Calculated properties

HSE06 gives the (10-10) surface plane of hexagonal Laves phase MgIr2 (film thickness 13.4 Å) a computed band gap of 0.00 eV. r2SCAN-L predicts that MgSnGeO3 in Cm has a computed band gap of 1.99 eV. LDA gives the (101) surface plane of RhPt in P4/nmm (film thickness 10.2 Å) a computed band gap of 0.00 eV. HSE06+D3 predicts that YFBr2 in P63/mmc has a computed band gap of 5.11 eV. r2SCAN predicts that the (100) surface plane of SrMgHfPt2 in I-4m2 (film thickness 4.3 Å) has a computed band gap of 0.00 eV. r2SCAN+rVV10 predicts that the (010) surface of Pt5NiGe3 in Amm2 (5.8 Å film) has a computed band gap of 0.00 eV. AM05 gives the (10-10) surface plane of Pb4S2SeTe in R-3m (film thickness 6.2 Å) a computed band gap of 0.44 eV. HSE06 predicts that Rb2CdSn in Cmcm has a computed band gap of 0.48 eV. HSE06 predicts that the (11-20) surface plane of Pb2SnS2Te in P-3m1 (film thickness 6.4 Å) has a computed band gap of 0.00 eV. HSE06 gives the (001) surface plane of ZrTiN2 in I4_1/amd (film thickness 4.4 Å) a computed band gap of 0.00 eV. vdW-DF predicts that a 2D slab of InSbSTe2 in Pm (layer count 2) has a computed band gap of 0.15 eV. HSE06 predicts that the (001) surface plane of RuIr in Pmma (film thickness 4.7 Å) has a computed band gap of 0.00 eV. HSE06 gives the (010) surface plane of La6GeTe3S2 in C2/m (film thickness 19.3 Å) a computed band gap of 0.00 eV. HSE06 predicts that the (11-20) surface of SrLaCu2Sb2 in P-3m1 (8.8 Å film) has a computed band gap of 0.00 eV. mTASK predicts that the (110) surface plane of MgSO4 in I4_1/amd (film thickness 7.0 Å) (remark: doubtful: the result may have an error that comes from the set-up or the analysis) has a computed band gap of 8.27 eV. optPBE-vdW predicts that the (100) surface plane of La2RuZn4 in P4/nmm (film thickness 7.1 Å) has a computed band gap of 0.00 eV. HSE12 gives the (100) surface plane of RbCrI3 in C2/m (film thickness 20.4 Å) a computed band gap of 2.66 eV. BEEF-vdW gives a slab cut parallel to the (10-10) plane of Zr2CoGa3 (approximately 9 Å thick, indexed in the ordered unit cell, with Sn on the outermost Ga sites) a computed band gap of 0.00 eV. r2SCAN+SOC predicts that Au3Cu in R-3m has a computed band gap of 0.00 eV. When Au3Cu (ordered L1_2, Pm-3m) is measured, the band gap is 0 eV (metallic, no gap). HSE06 gives the (10-10) surface of YPd2ZnGa2 in P-3m1 (11.0 Å film) a computed band gap of 0.00 eV. HSE06 predicts that YMnFeSi2 in I-4m2 has a computed band gap of 0.00 eV. HISS predicts that GaGeSe in R-3m has a computed band gap of 1.40 eV. HSE06 predicts that Ba3AsPS8 in P3m1 has a computed band gap of 2.46 eV. HISS gives the (100) surface plane of Cu2ZnAl2 in Pmmn (film thickness 8.1 Å) a computed band gap of 0.00 eV.